Computed values

Hf3TiN4 (space group Pm-3m) was studied in SevenNet-l3i5 (machine-learned potential), where its G<sub>H</sub> equals 125.0 GPa, its aggregate Young's modulus Y (VRH) equals 325.2 GPa, its c<sub>11</sub> equals 508.1 GPa, its c<sub>12</sub> equals 154.2 GPa, its c<sub>44</sub> equals 98.77 GPa and its Poisson's ratio (Voigt–Reuss–Hill average) equals 0.301.
Al<sub>2</sub>GaN<sub>3</sub> (space group P3m1) was studied in MACE-MPA-0 (machine-learned potential), where its G<sub>H</sub> equals 106.9 GPa, its aggregate Young's modulus Y (VRH) equals 266.1 GPa, its c<sub>11</sub> equals 334.0 GPa, its c<sub>12</sub> equals 120.2 GPa, its c<sub>13</sub> equals 76.94 GPa and its c<sub>33</sub> equals 347.4 GPa.
Within MACE-MPA-0 (machine-learned potential), In3PSb2 (space group I-4m2) is found to have a G<sub>H</sub> of 18.83 GPa, an aggregate Young's modulus Y (VRH) of 49.83 GPa, a c<sub>11</sub> of 78.97 GPa, a c<sub>12</sub> of 24.61 GPa, a c<sub>13</sub> of 39.08 GPa and a c<sub>33</sub> of 60.32 GPa.
Within MACE-MPA-0 (machine-learned potential), Ca3GeO (space group Pm-3m) (on the lattice of Ca3PbO) is found to have a G<sub>H</sub> of 37.64 GPa, an aggregate Young's modulus Y (VRH) of 88.93 GPa, a c<sub>11</sub> of 87.31 GPa, a c<sub>12</sub> of 26.13 GPa and a c<sub>44</sub> of 43.23 GPa.
Within PET-OMat-S+D3(BJ) (machine-learned potential), HgSe<sub>2</sub>Sn (space group Cm) is found to have a G<sub>H</sub> of 12.20 GPa, an aggregate Young's modulus Y (VRH) of 31.56 GPa and a Poisson's ratio (Voigt–Reuss–Hill average) of 0.293.
FePb<sub>2</sub> (space group P4<sub>2</sub>/mnm) was studied in PET-OMat-S (machine-learned potential), where its G<sub>H</sub> equals 32.90 GPa, its aggregate Young's modulus Y (VRH) equals 86.05 GPa, its Poisson's ratio (Voigt–Reuss–Hill average) equals 0.308, its longitudinal sound speed in the polycrystalline material equals 3.324 km s⁻¹, its transverse acoustic velocity v<sub>T</sub> in polycrystalline form equals 1.751 km s⁻¹ and its θ<sub>D</sub> from elastic constants equals 201.3 K.
Within MACE-MPA-0 (machine-learned potential), NbNi<sub>6</sub>V (space group C2/m) is found to have a G<sub>H</sub> of 98.13 GPa, an aggregate Young's modulus Y (VRH) of 255.4 GPa, a Poisson's ratio (Voigt–Reuss–Hill average) of 0.301, a longitudinal sound speed in the polycrystalline material of 6.338 km s⁻¹, a transverse acoustic velocity v<sub>T</sub> in polycrystalline form of 3.381 km s⁻¹ and a θ<sub>D</sub> from elastic constants of 491.2 K.
Within PET-OMat-S (machine-learned potential), GePd<sub>2</sub>Si (space group Cm) is found to have a G<sub>H</sub> of 45.31 GPa and an aggregate Young's modulus Y (VRH) of 122.0 GPa.
Within SevenNet-l3i5 (machine-learned potential), Bi₂TiAlO₆ (space group P4/mmm) is found to have a G<sub>H</sub> of 61.50 GPa, an aggregate Young's modulus Y (VRH) of 165.8 GPa, a c<sub>11</sub> of 278.2 GPa, a c<sub>12</sub> of 134.3 GPa, a c<sub>13</sub> of 135.2 GPa and a c<sub>33</sub> of 272.2 GPa.
InN<sub>2</sub>Sc (space group P3m1) was studied in DFT (PBEsol), where its G<sub>H</sub> equals 46.82 GPa, its aggregate Young's modulus Y (VRH) equals 126.3 GPa, its c<sub>11</sub> equals 224.4 GPa, its c<sub>12</sub> equals 124.1 GPa and its c<sub>13</sub> equals 106.7 GPa.
Within EAM (force field), CoFePt (space group P3m1) is found to have a G<sub>H</sub> of 48.37 GPa, an aggregate Young's modulus Y (VRH) of 133.0 GPa, a c<sub>11</sub> of 282.4 GPa, a c<sub>12</sub> of 152.0 GPa, a c<sub>13</sub> of 114.2 GPa and a c<sub>33</sub> of 269.1 GPa.
Within vdW-DF-cx, Al<sub>2</sub>KNaTe<sub>4</sub> (space group I422) is found to have a G<sub>H</sub> of 14.89 GPa, an aggregate Young's modulus Y (VRH) of 37.17 GPa, a c<sub>11</sub> of 36.53 GPa, a c<sub>12</sub> of 18.33 GPa and a c<sub>13</sub> of 11.16 GPa.
chalcopyrite cadmium tin arsenide was studied in DFT (PBE), where its G<sub>H</sub> equals 22.12 GPa, its aggregate Young's modulus Y (VRH) equals 57.33 GPa, its c<sub>11</sub> equals 67.18 GPa, its c<sub>12</sub> equals 37.08 GPa, its c<sub>13</sub> equals 36.81 GPa and its c<sub>33</sub> equals 65.71 GPa. As measured, it has a Young's modulus of 75 GPa.
CaHfLa<sub>2</sub>O<sub>6</sub> (space group P2<sub>1</sub>/c) was studied in MACE-MPA-0 (machine-learned potential), where its G<sub>H</sub> equals 60.69 GPa, its aggregate Young's modulus Y (VRH) equals 157.8 GPa, its Poisson's ratio (Voigt–Reuss–Hill average) equals 0.300, its longitudinal sound speed in the polycrystalline material equals 5.628 km s⁻¹, its transverse acoustic velocity v<sub>T</sub> in polycrystalline form equals 3.010 km s⁻¹ and its θ<sub>D</sub> from elastic constants equals 408.7 K.
BaAl2SnO6 (space group R3) was studied in MACE-MPA-0 (machine-learned potential), where its G<sub>H</sub> equals 65.35 GPa, its aggregate Young's modulus Y (VRH) equals 169.9 GPa, its c<sub>11</sub> equals 294.2 GPa, its c<sub>12</sub> equals 112.4 GPa, its c<sub>13</sub> equals 48.58 GPa and its c<sub>33</sub> equals 274.6 GPa.
Li4MoCo3P4 (space group Amm2) was studied in MACE-MPA-0 (machine-learned potential), where its G<sub>H</sub> equals 36.31 GPa and its aggregate Young's modulus Y (VRH) equals 91.83 GPa.